First-principles data

- Pd at the coincidence interface of Ru(0001) with bcc Ta(110), most stable site, one solute atom per 0.76 nm², matched at 6:5 surface cells, rotated by 19.5°, Ta strained by 0.2% and -1.8%: r2SCAN (remark: an idealized interface, with no sites tried inside the Ta) r_min(Pd–Ru) measured from the solute 2.66 Å, r_min(Pd–Ta) measured from the solute 2.67 Å, Bader partial charge of the Pd impurity atom -0.56 e, Voronoi atomic volume of segregated Pd 14.8 Å3